With r2SCAN ΔSCF, we obtain for a vacancy of Ti in rutile TiO2 [P42/mnm] (charge -4, atom: Ti with 6 O at 1.81 to 2.10 Å, 2.8 Å from the defect) (remark: such values missed their lab check, which had only other elements) an E$_{B}$(Ti 2p) − E$_{B}$(Ti 2p, perfect crystal) of -0.48 eV, an initial-state Ti 2p binding-energy shift with respect to the pristine crystal of -0.59 eV and a core-hole screening component of the titanium 2p XPS chemical shift vs. the defect-free crystal of 0.11 eV.
With transition-state theory on r2SCAN+rVV10 (no better than guessing on published processes), we obtain for the initial uptake of tricarbonyl(trimethylenemethane)ruthenium after the inhibitor bis(dimethylamino)dimethylsilane (100 Pa; a full layer wherever it stays) on disordered RuO2 layer on Ru(0001), with 3.8 OH per nm² (a model of ruthenium's native oxide) versus methylated amorphous SiO2 (a model of SiOCH), with 2.8 Si-CH3 and 1.4 OH per nm² (precursor at 10 Pa) (remark: this method missed its lab check on sticking probabilities; first steps on ideal surfaces, not a film's selectivity; one patch of a glass that a learned potential made; the limits are for a further step that takes 1 s or no time; the slab may have a lower form; this approach missed its lab check on selectivity; uptake on SiOCH may be too high; uptake on oxidised Ru is rough) a lower bound of log10 of the oxidized-Ru-to-SiOCH uptake-rate ratio at 150 °C of -2.8, a lower bound of log10 of the oxidized-Ru-to-SiOCH uptake-rate ratio at 250 °C of -1.5, a lower bound of log10 of the oxidized-Ru-to-SiOCH uptake-rate ratio at 350 °C of -1.4, an upper limit of log10 of the uptake rate on oxidised Ru over that on SiOCH at 150 °C of 5.6, an upper limit of log10 of the uptake rate on oxidised Ru over that on SiOCH at 250 °C of 4.4 and an upper limit of log10 of the uptake rate on oxidised Ru over that on SiOCH at 350 °C of 3.6.
With r2SCAN+rVV10 on rescaled rev-vdW-DF2 geometries, we obtain for a substitutional Ti atom in the top layer of Rh(100) (remark: the same calculation in rev-vdW-DF2 missed its lab check on pure metals) a Ti_Rh defect formation energy with chemical potentials from solid Ti and solid Rh of -2.20 eV and a ΔE$_{seg}$ (this site minus the equivalent site at 3.7 Å depth) of 0.15 eV.
Calculations on the hydrolysis of the Si–O bond in SiH(OH)$_{2}$–OSiH$_{3}$ (hydrogen silsesquioxane cluster model) in water (3 additional explicit water molecules, pure water, associative mechanism) with PBE0-D3(BJ)/SMD//B3LYP-D4 (remark: this method missed its lab check; the change with temperature is unreliable) yield a log10 of the Eyring rate constant per bond (s⁻¹) in pure water at 80 °C of 0.2 and a log10 of the Eyring rate constant per bond (s⁻¹) in pure water at 160 °C of 0.9.
With ωB97X-D3(BJ), we obtain for gaseous InHF2 a dipole moment of 3.53 D.
With r2SCAN-D4//ωB97X-D3(BJ), we obtain for dissociative electron ionisation of isolated Al(AsH$_{3}$) (products: Al⁺, AsH$_{3}$, 2 e⁻) (remark: not checked against measurements) a 0 K thermochemical threshold energy of 6.49 eV.
With rev-vdW-DF2//r2SCAN+rVV10, we obtain for the reaction O-H* + ZrCp(NMe2)3 → O-Zr(C5H5)(NMe2)2* + HNMe2 (first ligand exchange) on a-HfO$_{2}$ with 6.7 OH/nm² (surface cell area 1.19 nm²) (remark: r2SCAN+rVV10 missed its lab check on barriers; a barrierless path may exist; one patch of a glass that a learned potential made) an E$_{a}$ from the adsorbed state of 0.09 eV and an E$_{TS}$ relative to separated reactants of -1.22 eV.
Calculations on a Ge dangling bond (backed by two Si and one Ge) with added H near the interface of SiO2 on relaxed Si0.5Ge0.5(001) (distance from interface 1 into the Si$_{0.5}$Ge$_{0.5}$: 1.4 Å) with HISS (remark: one site in one model; a lower structure may be missing; the same calculation in HSE06 missed its lab check) yield a passivation reaction energy E$_{r}$ (products minus reactants) using H$_{2}$ molecules as the reference, with the Fermi level halfway between the Si$_{0.5}$Ge$_{0.5}$ band edges of -0.88 eV.
Calculations on substitutional Cl on the O site in amorphous In-Zn-O (In:Zn = 1:1) with DD-PBE0 (remark: a learned potential made the glass; not checked against measurements; some sites trap no further electrons; some of its traps are shallow in r2SCAN, and may ionise in a larger cell) yield a standard deviation of the (+1/-1) charge transition level over sites of 0.33 eV.
Calculations on substitutional Ta–Te vacancy complex, with Ta at the Mo site, in freestanding monolayer 2H-MoTe$_{2}$ with r2SCAN+rVV10 yield a stable charge state at midgap Fermi level of -1 e.
With r2SCAN+rVV10, we obtain for substitutional Se on the Sn site in a freestanding puckered SnSe monolayer (remark: the same atoms are lower as another defect; not checked against measurements) a neutral formation energy referenced to solid Se and α-Sn of 1.68 eV, a formation energy in charge state 0 with the chemical potentials at the Sn-rich limit of 2.33 eV and a formation energy in charge state 0 with the chemical potentials at the Se-rich limit of 1.02 eV.
Calculations on dissociative electron ionisation of an isolated SiHF$_{2}$ molecule giving neutral SiF$_{2}$, H⁺ and 2 outgoing electrons with B2GP-PLYP-D3(BJ)//ωB97X-D3(BJ) (remark: not checked against measurements) yield a 0 K thermochemical threshold energy of 15.33 eV.
With optB88-vdW//r2SCAN+rVV10, we obtain for the reaction [C5H7O2]* + MoO2Br2 → Br* + [C5H7O2]MoO2Br at a full inhibitor layer of acetylacetone (enol) (bound by Hacac + NH2* → C5H7O2* + NH3; 3.4 per nm²) on amorphous Si$_{3}$N$_{4}$ with surface densities of 4.3 NH$_{2}$ and 4.3 NH per nm² (1.16 nm² surface unit cell) (remark: not checked against measurements; a higher saddle may lie on the way; its edge-sharing tetrahedra may be unusually reactive; one patch of a glass that a learned potential made; the slab has a lower form) an E$_{TS}$ relative to the separated reactants of 2.35 eV and an activation barrier relative to the adsorbed state of 3.34 eV.
With PBE0-D3(BJ)//ωB97X-D3(BJ), we obtain for the gas-phase reaction BCl$_{3}$ + CH$_{3}$CH(CH$_{3}$)OH → BCl$_{2}$OCH(CH$_{3}$)$_{2}$ + HCl a heat of reaction ΔH at 298 K of -66.1 kJ/mol.
With PBEsol, we obtain for the tetragonal (P42/nmc) phase of ZrO$_{2}$ doped with Cr on 18.8% of cation sites, with 4.69% of the O sites vacant for charge compensation (no applied stress, one SQS realization with cell contents Zr$_{26}$Cr$_{6}$O$_{61}$) (remark: not checked against measurements; the tetragonal cell is distorted, and is tetragonal only on average) a shortest axis of the pseudocubic unit cell of 5.026 Å, an intermediate axis length of the pseudocubic unit cell of 5.063 Å and a length of the longest pseudocubic cell edge of 5.092 Å.
Calculations on CoH(PF$_{2}$)* → Co(PF$_{2}$)* + H* on Al/Co-terminated CoAl(110) with RPBE//rev-vdW-DF2 yield an activation energy from the adsorbed reactant of 0.11 eV.
Calculations on O vacancy with added F near the amorphous SiO$_{2}$/amorphous InGaZnO$_{4}$ interface (model 2) (3.2 Å from interface 1 on the amorphous InGaZnO$_{4}$ side) with HISS (remark: one site in one model; a nearby site is lower; a lower state of another sort isn't counted; a lower structure may be missing; includes a wider rearrangement of the stack; not checked against measurements) yield a defect passivation energy, F$_{2}$ molecule reference, mid-gap Fermi level of amorphous InGaZnO$_{4}$ (negative = energy released) of -5.12 eV and an E$_{reaction}$ (passivation by HF, −1/2 H$_{2}$) at E$_{F}$ = E$_{midgap}$ of a-InGaZnO$_{4}$, negative for exothermic of -2.08 eV.
With ωB97M-V//r2SCAN+rVV10, we obtain for the reaction Al* + 3 F* + 3 SiCl4(g) → Al vacancy + AlCl3(g) + 3 SiFCl3(g) at a top Al atom (originally bonded to 3 F and 3 O) on fluorinated α-Al$_{2}$O$_{3}$(0001) with 10.2 F/nm² (rebuilt surface structure, A$_{cell}$ = 1.37 nm²) (remark: r2SCAN+rVV10 missed its lab check on which materials etch; the starting site has a lower form; the surface has many rebuilt forms, and lower ones may exist) an energy of the overall reaction per atom removed of 3.67 eV.
Calculations on the gas-phase reaction TiCl4(thf) → TiCl4 + THF (thf: tetrahydrofuran) with ωB97M(2)//PBE0-D3(BJ) (remark: not checked against measurements) yield an enthalpy of bond dissociation at 298 K of 58.9 kJ/mol.
With PBEsol, we obtain for lead-doped TiO$_{2}$ anatase with interstitial hydrogen (1 Pb in place of Ti and 2 H_int in 8 formula units) (lowest-energy config. found, stress σ = 0, s.g. P2, ideal anatase axes a ≤ b) (remark: the same calculation in PBEsol on the r2SCAN+rVV10 structure missed its lab check) an optical relative permittivity parallel to a of 6.24, an ε^∞_bb of 6.24 and a high-frequency dielectric constant along c of 5.94.
Calculations on Ge on Co's site in CoSi2 [Fm-3m] (rich limits set by the pure elements or spontaneous vacancies, ignoring other compounds) with RPBE on r2SCAN geometries (remark: not checked against measurements) yield a Ge impurity formation energy in the Co-rich limit, referenced to bulk Ge of 2.33 eV and a Ge impurity formation energy in the Si-rich limit, referenced to bulk Ge of 1.09 eV.
With B2GP-PLYP-D3(BJ)//ωB97X-D3(BJ), we obtain for the gas-phase ion-pair formation e⁻ + Zr(SiH3)4 → Zr(SiH3)3⁺ (rearranged) + SiH3⁻ + e⁻ (remark: not checked against measurements) a 0 K thermochemical threshold energy of 6.70 eV.
Calculations on W(CH$_{3}$)$_{2}$/t-WSi$_{2}$(112) (Si-terminated) with rev-vdW-DF2 (remark: some starts fell apart, so it may be short-lived) yield a q$_{Bader}$(ads) of -1.30 e, a work-function difference between the surface with and without the adsorbate, one adsorbate per 1.24 nm² of -0.67 eV and a highest harmonic wavenumber of the adsorbate of 3039 1/cm.
Calculations on isolated Cd atom on suspended pristine single-layer h-BN with HSE06+rVV10 on r2SCAN+rVV10 geometries (remark: the same calculation in r2SCAN+rVV10 missed its lab check) yield a binding energy at the global-minimum site with respect to the free atom, positive if bound of 0.16 eV and a ΔE$_{TS}$ for atom permeation, referenced to the gas-phase atom of 10.74 eV.
Calculations on C on Si's site next to Ge on Si's site in 4H-SiC [P63mc] (4H polytype, charge 0, Cs symmetry, local vibrational mode: the 2nd highest of 4, mainly a stretch of C-C, in a phonon gap) with RPBE at r2SCAN's lattice (remark: its lab check passed, but had no case like this) yield a harmonic vibrational frequency of 704 1/cm.
With PBE0-D3(BJ)/SMD//B3LYP-D4, we obtain for the aqueous cleavage of the Si-O bond of SiF2-O in the ring SiF2O(SiH2O)4 (a cluster model of SiO2) by F⁻ (3 extra explicit H2O, [etchant] = 1 M, associative pathway) (remark: this method missed its lab check; in ωB97M-V/SMD it lies below a neighboring minimum, so is no barrier from that side) a free energy of the Si–F bond-forming transition state TS1 relative to the isolated reactants at 25 °C of 32.8 kJ/mol and a Gibbs free energy of the fourth transition state (Si-O bond cleavage) relative to the separated reactants at 25 °C of 27.3 kJ/mol.
Calculations on one H substituting for O in amorphous In-Ga-Zn oxide (In:Ga:Zn = 1:2:1) (charge -1, H coordinated by Zn at 1.61 Å and Ga at 1.76 Å, nearest-neighbour O of H at 2.53 Å) with r2SCAN (remark: a learned potential made the glass; this method's wavenumbers just missed their lab check) yield a highest harmonic vibrational frequency of H of 1730 1/cm and a Bader charge of H of -0.44 e.
With PBEsol, we obtain for non-polar orthorhombic (Pbcn) Hf0.5Zr0.5O2 with Si on 3.12% of the cation sites (stress-free, one quasi-random Zr16Hf15SiO64 cell) (remark: not checked against measurements) a shortest axis of the pseudocubic unit cell of 4.930 Å, an intermediate axis length of the pseudocubic unit cell of 5.169 Å and a length of the longest pseudocubic cell edge of 5.652 Å.
With r2SCAN, we obtain for interstitial B at the Σ3 (112)[1-10] symmetric tilt grain boundary in RhAl with the CsCl structure (solute coverage of one atom per 0.87 nm²) (remark: not checked against measurements) a Rice-Wang change in cleavage work per impurity atom (negative when embrittling), impurity at its minimum-energy site on either cleaved surface of -1.67 eV, a change in ideal work of separation per area, solute in its most stable free-surface site on either side of -0.31 J m⁻² and a surface binding energy of the solute with respect to an interstitial site in bulk RhAl, most stable site on either fracture surface, negative for binding of -4.02 eV.
With HSE06, we obtain for the O interstitial in hexagonal gallium nitride (spin-polarized, total moment 1 μB at charge state +1 and 0 μB at charge state 0) (remark: the same atoms are lower as another defect; such energies were too low in their lab check) a vertical PL energy, conduction band electron captured by the defect at q = +1 of 1.11 eV and a vertical hole photoionization energy of the defect in charge state +1 of 2.11 eV.
Calculations on an O atom (bonded to 4 Zn; 3.16 Å from the defect) at an O vacancy holding one H (charge +1; as H on metal; the missing O was bonded to 1 Ga and 3 Zn; nearest metals Ga at 1.8 Å, Zn at 1.9 Å, Zn at 2.4 Å, Zn at 3.0 Å and Zn at 3.2 Å) in amorphous Ga-Zn mixed oxide with a molar Ga-to-Zn ratio of 1:2 with r2SCAN (remark: not checked against measurements; a learned potential made the glass; without the cell's charged background, about 0.2 eV higher per unit of positive charge; with the core hole its sign may differ) yield an initial-state chemical shift of the O 1s binding energy from its mean in the defect-free film of -0.17 eV and a ΔE$_{B}$(O 1s, initial state) with respect to the same site in the defect-free cell of 0.00 eV.
Calculations on Ga migration by the interstitial mechanism in MgO [Fm-3m] (path: the lowest for long-range travel, charge +1) with r2SCAN (remark: a rival form or path lies close; not checked against measurements) yield a migration volume (positive if pressure raises the barrier) of 2.9 Å3, a rate of change of the diffusion barrier with equibiaxial tensile strain in the (001) plane, lowest value over orientations of -213 meV/%, a dE_m/dε for in-plane biaxial strain, (001) plane (ε > 0 in tension, max. over orientations) of 43 meV/%, a lower limit over orientations of the slope of hopping barrier versus tensile strain, uniaxial loading along [110] of -157 meV/% and a largest (most positive) strain coefficient of the migration energy among orientations, under uniaxial tension along [110] of 21 meV/%.